Calculated properties

formula; symmetry; system; theory; remark; result
Hf3O8Sn; No. 3; -; DFT (r2SCAN); -; bulk modulus 191 GPa
thallium(I) phosphate (10-10); No. 173; -; r²SCAN+rVV10; -; surface energy 0.29 J/m²
As2HgNa2Ra3S2; No. 164; -; DFT (r2SCAN); -; "density 5.62 g/cm³; energy above competing phases 11 meV/atom; cohesive energy 3.18 eV/atom"
AlCu4Zr; No. 216; -; DFT (r2SCAN); -; net magnetic moment 0.00 μB per atom
CsFNbO6TiY (001); No. 4; -; HSE06, as a correction to r²SCAN; -; "ionisation energy by HSE06 at the most stable face 5.22 eV; electron affinity by HSE06 0.36 eV"
Ag8PbMg25In6Te40; P-4; (100) surface; r²SCAN+rVV10; perhaps lowered by a distortion; surface energy 0.52 J/m²
Mg3ZnTe4; Pmn21; -; r²SCAN+rVV10; -; volume 32.1 Å³ per atom
C2N2Se; No. 64; -; r²SCAN+rVV10; -; formation energy 0.71 eV per atom
C18Si17SnTa36; No. 187; -; DFT (PBEsol); -; bulk modulus 236 GPa
N5Ti5Zr (131); No. 8; -; DFT (r2SCAN); -; surface energy 1.60 J/m²
CsHf2LuO6; No. 25; -; DFT (r2SCAN); -; "shear modulus 24 GPa; Young's modulus 62 GPa"
HfNPbTi; No. 187; -; DFT (r2SCAN); -; "shear modulus 61 GPa; Young's modulus 158 GPa"